Simulation summary

[DD-RSH-CAM] hawleyite (CdS), vanadium dopant on a Cd site (remark: this method missed its lab check on levels): PL FWHM (300 K, hole capture, initial charge 0) = 0.47 eV
[a mean-field microkinetic model on RPBE//rev-vdW-DF2 (worse than guessing on published processes)] thermal ALD of rhodium on Rh(100) with [RhCl(CO)2]2 as the precursor and N2H4 as the co-reactant, doses: 10 Pa for 2 s then 100 Pa for 10 s, with 5 s purges (remark: this model missed its lab check; depends on steps whose barriers are unknown; the model has no sink for the precursor's carbon, so any that stays limits growth; no sign that the precursor is stable): upper temperature limit of the ALD window (scanned from 50 to 400 °C) = 175 °C
[r²SCAN on r²SCAN+rVV10 geometries] clean (001)-oriented monoclinic HfO2 surface, Xe atom (bonded to Hf of the surface) of reacted XeF2 (split into Xe (on Hf) and 2 × F (on Hf)), surface concentration Γ = 0.95 nm⁻² (remark: the surface is metastable, as it has a lower form; other products may be lower): Bader charge on Xe in the ground state = 0.05 e, atoms-in-molecules (AIM) charge on Xe with the core vacancy present and its charge counted = 0.95 e, Bader electrons gained by the adsorbate upon core-hole creation (overestimates the charge transfer) = 0.12
[LAK on r²SCAN geometries] In-Ga-O in the amorphous phase (In:Ga at. ratio 3:1), O atom (bonded to 2 In and 1 Ga at 1.87 to 2.24 Å), defect-free, melt-quenched sample 6 (remark: such values missed their lab check; a learned potential made the glass): C_Q(¹⁷O) = 3.78 MHz
[r²SCAN+rVV10 on rev-vdW-DF2 geometries] clean hexagonal La2O3(0001) slab, ordered monolayer of the carboxylic acid C13H26O2 (R-COOH → RCOO* + H*, R = dodecyl, H* on a surface anion) (remark: not checked against measurements; a small difference, which magnifies errors; at one density or more, includes a rearrangement of the surface): differential reaction energy per molecule from 2.99 to 3.74 molecules/nm² (negative = favorable) = -3.8 eV, differential reaction energy per molecule from 3.74 to 4.99 molecules/nm² (negative = favorable) = -1.7 eV
[r²SCAN-D4//ωB97X-D3(BJ)] homogeneous gas reaction in which RhF6 and TiCl4 swap ligands to yield RhClF5 and TiCl3F (remark: not checked against measurements): enthalpy change of the reaction at 298 K = -54.4 kJ/mol
[HSE06] alpha-Al2O3 (#167), nearest-neighbor C_Al–Ge_Al pair, charge +1, spin 1/2, about C3 symmetry, nucleus: O with 1 C at 1.39 Å and 3 Al at 1.97 to 2.16 Å, 1.39 Å from the atom with the most spin, mean of 3 alike: ¹⁷O HFC principal value Aii (lowest in magnitude) = 0.23 MHz, ¹⁷O principal hyperfine coupling constant (middle by magnitude) = -2.68 MHz, oxygen-17 hyperfine interaction tensor eigenvalue farthest from zero = -42.4 MHz, core-polarisation term of the isotropic ¹⁷O HFCC = 8.21 MHz
[PBEsol] wurtzite ZnS with Cd on 41.7% of the cation sites, stress-free, one quasi-random Zn28Cd20S48 cell (remark: not checked against measurements): kt² = 0.8 %